formula & space group & system & method & remark & result \\
\hline
gaseous AlH(nPr) & - & name: hydrido(propyl)aluminium & ωB97M-V//ωB97X-D3(BJ) & - & Al(3p) character of the attached electron's orbital at the anion's equilibrium geometry 47 %; Al(3s) character of the attached electron's orbital at the anion's equilibrium geometry 30 %; H(1s) character of the attached electron's orbital at the anion's equilibrium geometry 8 %; C(2p) character of the attached electron's orbital at the anion's equilibrium geometry 8 %; excess-electron orbital weight outside the occupied free-atom shells (relaxed anion) 5 %; RMS radius of the excess-electron orbital in the relaxed anion 2.1 Å \\
a-InGaZnO$_4$ (cooled at 3 K/ps) with interstitial H & - & sample #1, 168 atoms & r2SCAN + transition-state theory & a learned potential made the glass; the activation energy is too high, to judge by measurements; corrected for the glass's own relaxation & E$_a$ from an Arrhenius fit of the defect diffusivity over 100–400 °C, charge state +1 1.30 eV; Arrhenius pre-exponential of the diffusivity as log10(D$_0$ in cm²/s), q = +1, T = 100–400 °C -0.6 \\
HF-mediated Si–Ge bond scission in the SiGe model cluster SiH$_2$(OH)-Ge(SiH$_3$)$_3$ in water & - & extra explicit waters: 3, etchant: 1 M, mechanism: associative & r2SCAN-D4/SMD//B3LYP-D4 & this method missed its lab check; ωB97M-V's barriers for Ge and SiGe are far above those from measured etch rates & largest free energy barrier at 25 °C measured from the reactants or any preceding minimum 48.0 kJ/mol; per-bond log10 TST rate (rate in s⁻¹) for 1 M etchant at T = 25 °C 4.4 \\
NiO on Ni(111) & - & - & rev-vdW-DF2 & - & d$_{min}$(Ni_ads-Ni_surf) 2.27 Å; d(O_ads–Ni_surf), shortest 1.89 Å; internal Ni-O bond length of the adsorbate 1.89 Å \\
ruthenium in place of aluminum at an asymmetric 52.2° Σ75 (3 $\bar{4}$ 0)/(2 $\bar{1}$1 10) grain boundary in RuAl with the CsCl structure & - & energetically preferred among the arrangements tried, N$_{antisite}$/A = 5.99 nm⁻² & LAK + Landauer transport & the same calculation in r2SCAN missed its lab check on pure metals' clean boundaries; without spin, though a magnetic state lies lower & RA product 1.80 fΩ m²; average probability that an electron coming from the (3 $\bar{4}$ 0) grain is reflected 70.9 %; average probability that an electron coming from the (2 $\bar{1}$1 10) grain is reflected 71.0 %; ballistic Landauer conductance per unit area 0.3940 ×10¹⁵ S/m² \\
ZrHfO$_4$ & Pc & point defect $\mathrm{Fe_{Hf}}$, polar orthorhombic phase, Hf and Zr in alternate (001) planes, charge 0, spin 3, about C1 symmetry & r2SCAN on HSE06 geometries & a lower, rearranged state exists & N↑ − N↓ summed over all Fe atoms 4.19 electrons; N↑ − N↓ summed over all Hf atoms 0.00 electrons; N↑ − N↓ summed over all O atoms 1.80 electrons; N↑ − N↓ summed over all Zr atoms 0.01 electrons \\
C6H8 (1,3-cyclohexadiene) adlayer on Ru(10$\bar{1}$1) & - & 1.59 nm² cell, chd: 1,3-cyclohexadiene & r2SCAN+rVV10//rev-vdW-DF2 & not checked against measurements; at best metastable in rev-vdW-DF2 & E$_{ads}$ per adsorbate at 0.6 nm⁻² (average, negative = bound) -3.22 eV; E$_{ads}$ per adsorbate at 2.5 nm⁻² (average, negative = bound) -3.07 eV \\
Hf vacancy on Si-terminated C49 HfSi2(021) & - & unreconstructed surface & r2SCAN & not checked against measurements; its lowest form is Si vacancy plus Hf vacancy plus Si adatom; a lower path may exist; a lower form of the defect may exist; another, rearranged cut of this plane is lower; this ideal face wouldn't be stable in equilibrium & jump attempt frequency along [100] in Vineyard's harmonic transition state theory 290 THz; magnitude of the imaginary frequency at the saddle point, along [100] 1.7 THz \\
Pca2₁ Hf$_{0.5}$Zr$_{0.5}$O$_2$ with 12.5% Ce on the cation sites & - & (001) layer biaxially strained by 0%, one Hf$_{14}$Zr$_{14}$Ce$_4$O$_{64}$ quasirandom cell, no configurational averaging & LDA & not checked against measurements & a lattice parameter 5.230 Å; unit-cell edge b 5.050 Å; c 5.076 Å \\
dissociation of SiH$_4$* into SiH$_3$* and H* on the Si-terminated C54 TiSi$_2$(111) surface precovered with 8.8 Br atoms/nm² & - & periodic surface cell of 1.36 square nanometres & r2SCAN+rVV10//rev-vdW-DF2 & the same calculation in rev-vdW-DF2 missed its lab check on clean surfaces' barriers; the surface itself rearranges; the layer rearranges into a lower form than its reference; the layer has a lower arrangement that the search missed; the barrier may be too high, as the path starts above the reactants' lowest state; counts from the reactant's rearranged layer; the top may be too high, as its layer is in a higher form than the reactant's; the search may have missed a lower arrangement of the layer; may include a further rebuilding of the surface; the layer is metastable & forward barrier E$_a$,fwd, referenced to the adsorbed reactant 1.15 eV \\
initially bare α-Al2O3(0001), after replacing 2.9 O per nm² by 2 F each & - & reaction O(surface) + F2(g) → 2 F(surface) + 1/2 O2(g), 1.37 nm² cell & RPBE//r2SCAN+rVV10 & not checked against measurements & average reaction energy from zero to this coverage -5.62 eV \\
gaseous IrS2⁺ & - & singlet, rearranged, cation of: iridium disulfide & ωB97X-D3(BJ) & a ground state's spin is unsure & shortest Ir–S distance 2.194 Å; S–Ir–S valence angle 52 deg \\
[Au(S$_2$O$_3$)$_2$]³⁻ trianion in the aqueous phase & - & linear, singlet, ligand bound by 2 S; ligand, in any protonation state: thiosulfate & B3LYP-D4/C-PCM with 12 explicit outer waters & - & average distance between Au and the ligand's coordinating S 2.334 Å; number of hydrogen bonds accepted from the solute by outer-shell water molecules 0.00; n$_{HB}$ accepted from outer-shell waters 12 \\
TaB$_2$ & P6/mmm & diffusion of interstitial H & RPBE on rescaled r2SCAN geometries & not checked against measurements; the real crystal is probably full of vacancies, unlike this ideal one & classical (001) in-plane migration barrier (no ZPE) 0.40 eV; diffusion barrier in the (001) plane with r2SCAN zero-point correction 0.39 eV \\
amorphous gallium-zinc oxide (1:2 Ga:Zn) & - & Zn atom (bonded to 4 O; 3.96 Å from the defect) at an O vacancy holding one H (charge -1; as H on metal; the missing O was bonded to 2 Ga and 1 Zn; nearest metals Ga at 1.6 Å, Ga at 1.7 Å, Zn at 2.1 Å, Zn at 2.6 Å and Zn at 3.5 Å) & r2SCAN & not checked against measurements; a learned potential made the glass; metals trap two of the electrons, and in HSE06 such forms are almost never as stable as charge +1; without the cell's charged background, about 0.2 eV higher per unit of positive charge; with the core hole its sign may differ & initial-state Zn 1s binding energy relative to the average for zinc in the defect-free film 0.02 eV; initial-state Zn 1s core-level binding energy shift relative to the same atom in the defect-free structure -0.20 eV \\
A-type La$_2$O$_3$ & - & point defect $\mathrm{Zn_{La}}$, total magnetic moment 2 μB for q = +1 and 1 μB for q = 0 & DD-r2SCAN & the same atoms are lower as another defect; the host itself traps this carrier about as well & E(+/0) - E$_{VBM}$ 1.18 eV; E$_{CBM}$ - E(+/0) 4.85 eV \\